formula	system	method	remark	quadrupole coupling eQVzz/h of ²⁷Al [MHz]	net spin on the atom (in its Voronoi cell) [electrons]
wurtzite AlN	yttrium incorporated on the aluminum sublattice paired with germanium incorporated on the aluminum sublattice, charge 0, spin 1/2, about C1 symmetry, nucleus: Al with 4 N at 1.87 to 1.89 Å, 3.17 Å from the atom with the most spin	DD-PBE0 on HSE06 geometries	this charge is never the stable one	1.64	0.014
sapphire (Al2O3)	lanthanum incorporated on the aluminum sublattice paired with gallium incorporated on the aluminum sublattice, charge +1, spin 1/2, about C1 symmetry, nucleus: Al with 6 O at 1.79 to 2.04 Å, 2.0 Å from the atom with the most spin	r2SCAN on HSE06 geometries	-	5.26	-0.006